With r2SCAN meta-GGA, we obtain for the polar o-phase of HfO$_{2}$ (space group Pca2_1) doped with Mo at 6.25% of cation sites and charge-balanced by vacancies on 3.12% of cation sites (0 GPa, Hf$_{29}$Mo$_{2}$O$_{64}$ quasirandom supercell, single configuration, single domain, 1-axis on the long axis, 3-axis on the polarization vector as defined from cubic fluorite) (remark: not checked against measurements) an elastic tensor component C$_{11}$ of 274 GPa, an elastic tensor component C$_{22}$ of 348 GPa, an elastic tensor component C$_{33}$ of 350 GPa, an elastic tensor component C$_{23}$ of 104 GPa, an elastic tensor component C$_{13}$ of 69 GPa and an elastic tensor component C$_{12}$ of 94 GPa.
With r²SCAN+rVV10, we obtain for Sn-substituted Pca2₁ HfO$_{2}$, 6.25% of cation sites (biaxially strained (+2%) (001) film, one Hf$_{30}$Sn$_{2}$O$_{64}$ special quasi-random supercell, monodomain state, direction 1 the long axis and direction 3 the polar axis, with P measured from fluorite) (remark: not checked against measurements) an elastic tensor component C$_{11}$ of 214 GPa, an elastic tensor component C$_{22}$ of 375 GPa, an elastic tensor component C$_{33}$ of 361 GPa, an elastic tensor component C$_{23}$ of 104 GPa, an elastic tensor component C$_{13}$ of 47 GPa and an elastic tensor component C$_{12}$ of 59 GPa.
Calculations on Be-doped wurtzite AlN with 6.25% cation substitution and compensating N vacancies on 2.08% of N sites (unstressed single-domain crystal, disorder represented by a single Al$_{45}$Be$_{3}$N$_{47}$ quasirandom cell) with HSE06 hybrid DFT (remark: not checked against measurements) yield an elastic tensor component C$_{11}$ of 379 GPa, an elastic tensor component C$_{12}$ of 134 GPa, an elastic tensor component C$_{13}$ of 107 GPa, an elastic tensor component C$_{33}$ of 354 GPa and an elastic tensor component C$_{44}$ of 116 GPa.
Calculations on polar orthorhombic (Pca21) ZrO2 with Ge on 6.25% of the cation sites ((001) film at +1% biaxial strain, one quasi-random Zr30Ge2O64 cell, single domain, axis 1 the long one and 3 along the polarization as counted from fluorite) with DFT (PBEsol) (remark: not checked against measurements) yield an elastic tensor component C$_{11}$ of 260 GPa, an elastic tensor component C$_{22}$ of 350 GPa, an elastic tensor component C$_{33}$ of 352 GPa, an elastic tensor component C$_{23}$ of 124 GPa, an elastic tensor component C$_{13}$ of 86 GPa and an elastic tensor component C$_{12}$ of 95 GPa.
With r²SCAN+rVV10, we obtain for w-AlN:La with La at 16.7% of cation sites ((0001) film, biaxial strain ε = -3%, one Al$_{40}$La$_{8}$N$_{48}$ quasirandom cell, no domain walls) (remark: not checked against measurements) an elastic tensor component C$_{11}$ of 316 GPa, an elastic tensor component C$_{12}$ of 168 GPa, an elastic tensor component C$_{13}$ of 113 GPa, an elastic tensor component C$_{33}$ of 354 GPa and an elastic tensor component C$_{44}$ of 70 GPa.
Calculations on polar orthorhombic (Pca21) Hf0.5Zr0.5O2 with Lu on 6.25% of the cation sites and compensating vacancies on 1.56% of the O sites (stress-free, one quasi-random Hf15Zr15Lu2O63 cell, single domain, axis 1 the long one and 3 along the polarization as counted from fluorite) with HSE06 hybrid DFT (remark: not checked against measurements) yield an elastic tensor component C$_{11}$ of 354 GPa, an elastic tensor component C$_{22}$ of 398 GPa, an elastic tensor component C$_{33}$ of 398 GPa, an elastic tensor component C$_{23}$ of 130 GPa, an elastic tensor component C$_{13}$ of 106 GPa and an elastic tensor component C$_{12}$ of 139 GPa.
With r²SCAN+rVV10, we obtain for HfO$_{2}$ (polar orthorhombic, No. 29) doped with Si and Ti on 3.12% and 3.12% of the cation sites respectively (0 GPa, Hf$_{30}$SiTiO$_{64}$ quasirandom supercell, single configuration, single domain, 1-axis on the long axis, 3-axis on the polarization vector as defined from cubic fluorite) (remark: not checked against measurements) an elastic tensor component C$_{11}$ of 316 GPa, an elastic tensor component C$_{22}$ of 385 GPa, an elastic tensor component C$_{33}$ of 392 GPa, an elastic tensor component C$_{23}$ of 124 GPa, an elastic tensor component C$_{13}$ of 87 GPa and an elastic tensor component C$_{12}$ of 112 GPa.
With r²SCAN+rVV10, we obtain for polar orthorhombic (Pca21) Hf$_{0.5}$Zr$_{0.5}$O$_{2}$ with La on 6.25% of the cation sites and F on 3.12% of the anion sites (0 GPa, Hf$_{15}$Zr$_{15}$La$_{2}$O$_{62}$F$_{2}$ quasirandom supercell, single configuration, single domain, 1-axis on the long axis, 3-axis on the polarization vector as defined from cubic fluorite) (remark: not checked against measurements) an elastic tensor component C$_{11}$ of 350 GPa, an elastic tensor component C$_{22}$ of 381 GPa, an elastic tensor component C$_{33}$ of 372 GPa, an elastic tensor component C$_{23}$ of 132 GPa, an elastic tensor component C$_{13}$ of 110 GPa and an elastic tensor component C$_{12}$ of 144 GPa.
With r2SCAN meta-GGA, we obtain for (Zn, Zr)-codoped w-Al$_{0.75}$Sc$_{0.25}$N with Zn on 4.17% and Zr on 4.17% of cation sites (unstressed single-domain crystal, disorder represented by a single Al$_{32}$Sc$_{12}$Zr$_{2}$Zn$_{2}$N$_{48}$ quasirandom cell) (remark: not checked against measurements) an elastic tensor component C$_{11}$ of 312 GPa, an elastic tensor component C$_{12}$ of 144 GPa, an elastic tensor component C$_{13}$ of 128 GPa, an elastic tensor component C$_{33}$ of 233 GPa and an elastic tensor component C$_{44}$ of 98 GPa.
Calculations on w-GaN:Nd with Nd at 4.17% of cation sites (unstressed single-domain crystal, disorder represented by a single Ga$_{46}$Nd$_{2}$N$_{48}$ quasirandom cell) with r2SCAN meta-GGA (remark: not checked against measurements) yield an elastic tensor component C$_{11}$ of 334 GPa, an elastic tensor component C$_{12}$ of 129 GPa, an elastic tensor component C$_{13}$ of 100 GPa, an elastic tensor component C$_{33}$ of 365 GPa and an elastic tensor component C$_{44}$ of 89 GPa.
Calculations on w-GaN:Sc with Sc at 41.7% of cation sites ((0001) film, biaxial strain ε = -2%, one Ga$_{28}$Sc$_{20}$N$_{48}$ quasirandom cell, no domain walls) with r2SCAN meta-GGA (remark: not checked against measurements) yield an elastic tensor component C$_{11}$ of 288 GPa, an elastic tensor component C$_{12}$ of 150 GPa, an elastic tensor component C$_{13}$ of 131 GPa, an elastic tensor component C$_{33}$ of 258 GPa and an elastic tensor component C$_{44}$ of 64 GPa.
With DFT (PBEsol), we obtain for wurtzite AlN with Zn on 16.7% of the cation sites and Hf on 16.7% of the cation sites ((0001) film at +2% biaxial strain, one quasi-random Al32Zn8Hf8N48 cell, single domain) (remark: not checked against measurements) an elastic tensor component C$_{11}$ of 283 GPa, an elastic tensor component C$_{12}$ of 124 GPa, an elastic tensor component C$_{13}$ of 118 GPa, an elastic tensor component C$_{33}$ of 197 GPa and an elastic tensor component C$_{44}$ of 97 GPa.
With r2SCAN meta-GGA, we obtain for ZrO$_{2}$:Sr (Pca2₁, 6.25% cation-site substitution, 3.12% of O sites vacant for charge balance) (biaxially strained (-2%) (111) film, one Zr$_{30}$Sr$_{2}$O$_{62}$ special quasi-random supercell, monodomain state, direction 1 the long axis and direction 3 the polar axis, with P measured from fluorite) (remark: not checked against measurements) an elastic tensor component C$_{11}$ of 351 GPa, an elastic tensor component C$_{22}$ of 358 GPa, an elastic tensor component C$_{33}$ of 363 GPa, an elastic tensor component C$_{23}$ of 126 GPa, an elastic tensor component C$_{13}$ of 122 GPa and an elastic tensor component C$_{12}$ of 149 GPa.
Calculations on wurtzite AlN with Lu on 33.3% of the cation sites ((0001) film at -3% biaxial strain, one quasi-random Al32Lu16N48 cell, single domain) with DFT-LDA (remark: not checked against measurements) yield an elastic tensor component C$_{11}$ of 300 GPa, an elastic tensor component C$_{12}$ of 159 GPa, an elastic tensor component C$_{13}$ of 140 GPa, an elastic tensor component C$_{33}$ of 286 GPa and an elastic tensor component C$_{44}$ of 62 GPa.
With r²SCAN+rVV10, we obtain for (Ca, Ge)-codoped w-GaN with Ca on 16.7% and Ge on 16.7% of cation sites (unstressed single-domain crystal, disorder represented by a single Ga$_{32}$Ca$_{8}$Ge$_{8}$N$_{48}$ quasirandom cell) (remark: not checked against measurements) an elastic tensor component C$_{11}$ of 274 GPa, an elastic tensor component C$_{12}$ of 123 GPa, an elastic tensor component C$_{13}$ of 99 GPa, an elastic tensor component C$_{33}$ of 281 GPa and an elastic tensor component C$_{44}$ of 73 GPa.
With DFT-LDA, we obtain for polar orthorhombic (Pca21) Hf0.5Zr0.5O2 with Sn on 6.25% of the cation sites ((001) film at -2% biaxial strain, one quasi-random Hf15Zr15Sn2O64 cell, single domain, axis 1 the long one and 3 along the polarization as counted from fluorite) (remark: not checked against measurements) an elastic tensor component C$_{11}$ of 467 GPa, an elastic tensor component C$_{22}$ of 409 GPa, an elastic tensor component C$_{33}$ of 420 GPa, an elastic tensor component C$_{23}$ of 156 GPa, an elastic tensor component C$_{13}$ of 151 GPa and an elastic tensor component C$_{12}$ of 212 GPa.